Computed values

Compound	Space group	Case	Method	Remark	Formation enthalpy [eV/atom]
TaTi2N3	Cm	-	MACE-MPA-0 (machine-learned potential)	-	-1.34
monoclinic Zr2SnMoS8 (zirconium tin molybdenum sulfide)	P2/m	-	SCAN	doubtful: it includes the strain energy of another functional's geometry	-1.11
monoclinic Ge4Se3Te	Pm	-	SCAN	doubtful: it includes the strain energy of another functional's geometry	-0.12
WMoSe2Te2	-	2D sheet	GGA-PBEsol	doubtful: it includes the strain energy of another functional's geometry	-0.39
spinel CdAl2Se4	-	-	GGA-PBE	-	-0.77
monoclinic Ti3GeO8	Cm	-	GGA-PBE	doubtful: it includes the strain energy of another functional's geometry	-2.67
CuPt-ordered InGaSb2	R3m	-	RPBE	doubtful: it includes the strain energy of another functional's geometry	-0.11
HfRuN2	P-6m2	-	DFT-LDA	-	-0.56
NbSnC2	P-3m1	-	rev-vdW-DF2	doubtful: it includes the strain energy of another functional's geometry	0.57
Ga5P3As2	Imm2	-	GGA-PBEsol	-	-0.37
orthorhombic RuWO5 (ruthenium tungsten oxide)	Amm2	-	GGA-PBE	-	-1.55
tetragonal RbVO2 (rubidium vanadium oxide)	P4/mmm	-	GGA-PBEsol	-	-0.55
rhombohedral Ta2Nb2WC5 (tantalum niobium tungsten carbide)	R-3m	-	GGA-PBE	doubtful: it includes the strain energy of another functional's geometry	-0.49
trigonal ScYO3 (scandium yttrium oxide)	P3m1	-	GGA-PBE	-	-3.47
BaSrTi2O6	P4/mmm	-	r²SCAN	doubtful: it includes the strain energy of another functional's geometry	-3.43
tetragonal HfTiS4 (hafnium titanium sulfide)	I-4m2	-	r²SCAN	-	-1.51